Simulation summary

- TaNbN2 (Pmm2), Sb substituting for Ta, under -1% of biaxial strain in the (010) plane ({11-20} on the underlying hexagonal axes), 25% Sb: PW91 D(E) averaged from about 0.4 eV below to about 0.4 eV above E_F 0.131 states/eV per atom
- Pt₇PdGeSi₇ (Pm, No. 6), neutral Ge on the Pt site (site 3 of 5), supercell of 32 atoms: rev-vdW-DF2 D(E) averaged from about 0.4 eV below to about 0.4 eV above E_F 0.286 states/eV per atom
- WMo₃N₄ (Cm, No. 8), Zr-on-W substitution (site 1 of 2), 1 in every 4 substituted: DFT-PBEsol D(E) averaged from about 0.4 eV below to about 0.4 eV above E_F 0.419 states/eV per atom
- shandite-type Ni3Sn2S2 (R-3m): revTPSS (remark: doubtful) D(E) averaged from about 0.4 eV below to about 0.4 eV above E_F 0.460 states/eV per atom